Calculated properties

harmonic transition-state theory on rev-vdW-DF2 gives the reaction Cu(hfac)(vtms)* → Cu(CF3C(O)CC(CF3)O)(vtms)* + H* on Al-terminated θ-CuAl2(001) precovered with 15.9 Al per nm² (1.83 nm² cell, hfac: hexafluoroacetylacetonate, vtms: vinyltrimethylsilane, SiC5H12) (remark: this method missed its lab check on clean surfaces' barriers; the barrier may be far too high, as the path may not begin at the reactant's lowest pose; may be too fast, as any rise to the separated fragments isn't counted) a log10 of the reaction probability per gas-surface collision at 300 °C of -0.9. r2SCAN gives a Ga atom (bonded to 5 O; 3.49 Å from the defect) at an O vacancy holding one H (charge +1; as H on metal; the missing O was bonded to 1 Ga and 3 Zn; nearest metals Ga at 1.7 Å, Zn at 2.1 Å, Zn at 2.1 Å, Zn at 2.3 Å and Ga at 3.0 Å) in amorphous In-Ga-Zn oxide (In:Ga:Zn = 1:3:2) (remark: not checked against measurements; a learned potential made the glass; without the cell's charged background, about 0.2 eV higher per unit of positive charge; with the core hole its sign may differ) an initial-state gallium 1s core-electron binding energy minus its mean value in the film without defects of 0.07 eV and an initial-state Ga 1s core-level binding energy shift relative to the same atom in the defect-free structure of 0.04 eV. r2SCAN predicts that B_C-H_i in 4H-SiC (space group P63mc, No. 186) (4H polytype, charge 0, Cs symmetry, local vibrational mode: the 2nd highest of 2, a bend or wag of H across its bond to B) has a deuterium isotopic shift Δν in the harmonic approximation (D substituted for the defect H) of -421.4 cm^-1 and a ν(H)/ν(D) (harmonic, H → D at the defect) of 1.373. optB88-vdW on rev-vdW-DF2 geometries predicts that an ordered monolayer of the thiol C4H10S (R-SH → RS* + ½ H2, R = butyl) on bare Au(111) substrate (4.58 molecules/nm², 1 per cell) (remark: not checked against measurements; without the metal adatoms that real thiolates bind; without the herringbone reconstruction) has a reaction energy per molecule relative to the uncoated surface and gas-phase molecules (negative = favorable) of -0.93 eV.